Calculated properties

When rhombohedral CaMnF6 in #148 is calculated with r2SCAN+U, the shear modulus is 18 GPa and the Young's modulus E is 38 GPa.